{"compound": "amorphous InGaZnO4", "system": "O atom (bonded to 2 In and 1 Zn; to 2 In, 1 Ga and 1 Zn without the defect; 1.92 Å from the defect) at interstitial H (charge +1; as a hydroxyl; nearest metals Ga at 2.3 Å, Zn at 2.4 Å, Zn at 2.6 Å, In at 2.8 Å and In at 2.8 Å)", "method": "DFT-r2SCAN", "remark": "not checked against measurements; a learned potential made the glass; includes a lasting rearrangement of the glass; without the cell's charged background, about 0.2 eV higher per unit of positive charge; with the core hole its sign may differ", "initial-state chemical shift of the O 1s binding energy from its mean in the defect-free film [eV]": -0.39, "O 1s binding energy shift in the initial-state approximation, relative to the same atom without the defect [eV]": -1.08}